(100)-oriented Ag$_2$TeO$_3$ surface (P2$_1$/c) by band alignment (HSE06, as a correction to r²SCAN+rVV10) => limiting barrier from rutile TiO2 by HSE06 -2.42 eV, barrier for holes from rutile TiO2 by HSE06 -2.42 eV, barrier for electrons from rutile TiO2 by HSE06 at the most stable face 2.24 eV